Simulation summary

Calculations on rhombohedral PdMnTe6 [#148] with r2SCAN+rVV10 yield a magnetic moment at the Mn site of 3.19 μB and a magnetic moment at the Te site of -0.07 μB.